Simulation summary

At the RPBE//rev-vdW-DF2 level, Ti(HCl)(NH2)Cl2/TiN(100) with mixed N/Ti termination (remark: the same calculation in rev-vdW-DF2 missed its lab check) shows a formation energy (against Ti(s), HCl(g), NH3(g) and H2(g)) of -3.88 eV. According to DLPNO-CCSD(T)/CBS//B3LYP-D4 plus ωB97M-V/SMD solvation, Si–O bond scission in Si(OH)3-OSiH3, a molecular model of SiO2, via acidic hydrolysis with H3O⁺ in water (1 further explicit water, etchant at 1 mol/L, associative path) (remark: this method missed its lab check; the change with temperature is unreliable; with so few waters the separated reactants lie too high, so the etchant seems too reactive) has a log10 of the Eyring rate per bond in s⁻¹ (80 °C, 1 mol/L of etchant) of -0.1 and a log10 of the Eyring rate per bond in s⁻¹ (160 °C, 1 mol/L of etchant) of 0.9. At the HSE06 on r2SCAN geometries level, an O atom (neighbours Ga at 1.86 Å (which has 3 O), Ga at 1.96 Å (4 O), In at 2.17 Å (6 O), Zn at 2.34 Å (5 O); 3.02 Å from the defect) at an O vacancy (charge +1; the missing O was bonded to 1 In, 2 Ga and 1 Zn; nearest metals Ga at 1.8 Å, Zn at 2.3 Å, Ga at 2.4 Å, In at 2.5 Å and Ga at 3.6 Å) in amorphous multicomponent oxide with In, Ga and Zn cations in a mole ratio of 1:2:1 (remark: not checked against measurements; a learned potential made the glass; this form is never the stable one in HSE06) shows an isotropic ¹⁷O hyperfine coupling of -40.3 MHz, a principal ¹⁷O hyperfine value (smallest in size) of -29.1 MHz, a principal ¹⁷O hyperfine value (middle in size) of -29.4 MHz and a principal ¹⁷O hyperfine value (largest in size) of -62.4 MHz. According to GGA-PBEsol, polar orthorhombic HfO2 (space group 29) with a cation-site Ti fraction of 6.25% (uniform switching through the tetragonal structure, (111) film, ε_biax = -1%, one quasirandom Hf30Ti2O64 cell) (remark: not checked against measurements; the tetragonal structure is distorted) has a switching barrier of 71.8 meV per formula unit, an energy of the reversed state relative to the start, with the dopants left in place of 0.2 meV per formula unit and a spontaneous polarization (half the charge switched along c) of 56.9 μC/cm².